DFT results

Co3Ni (211) (space group Pm-3m)
functional: DFT-r2SCAN
surface energy per unit area: 2.63 J/m²

Hf3Ag (110) (space group Pm-3m)
functional: DFT-r2SCAN
surface energy per unit area: 1.89 J/m²

Li2In3Ge3 (space group P-3m1), (01-13) surface
functional: DFT-PBEsol
surface energy per unit area: 0.60 J/m²

ZnGeAs2 (space group P-42c), (102) surface
functional: r²SCAN+rVV10
surface energy per unit area: 0.89 J/m²

Y2MgAg6 (001) (space group I4/mmm)
functional: DFT-r2SCAN
surface energy per unit area: 0.96 J/m²

HgCd3Se4 (001) (space group I-42m)
functional: r²SCAN+rVV10
surface energy per unit area: 0.42 J/m²

stannite CuZn2GaS4 (101)
functional: DFT-r2SCAN
surface energy per unit area: 0.64 J/m²

Cu8Al2Si (112) (space group C2/m)
functional: DFT-r2SCAN
surface energy per unit area: 1.34 J/m²

Be3CrN4 (221) (space group P-43m), spin polarisation off
functional: DFT-r2SCAN
remark: may be polar
surface energy per unit area: 2.35 J/m²

Ti3TaN4 (100) (space group Pm-3m)
functional: DFT-PBEsol
surface energy per unit area: 1.55 J/m²

OsPt7BeSi3 (space group R3m), (11-23) surface
functional: DFT-r2SCAN
surface energy per unit area: 2.06 J/m²

CaGdTiTaO7 (301) (space group Imma)
functional: DFT-r2SCAN
surface energy per unit area: 1.35 J/m²